1. clean m-HfO2(001), surface Hf atom (bonded to 4 O, and to O of the adsorbate; 0.7 Å below the adsorbate-free surface's top heavy atom) beside intact adsorbed AlMe2(OiPr), surface coverage 0.95 nm⁻²: r2SCAN ΔSCF on r2SCAN+rVV10 geometries (remark: its lab check passed, but had no case like this; the surface is metastable, as it has a lower form; at best metastable, as a reacted form is lower; a bond of the surface opens; less sure for a transition metal in a compound) EB(Hf 4f7/2) − EB(substrate Hf 4f7/2) 0.00 eV, Hf 4f7/2 core-level shift excluding final-state screening, relative to the same line of the substrate -0.21 eV, ΔBE_final(Hf 4f7/2) vs. substrate peak 0.21 eV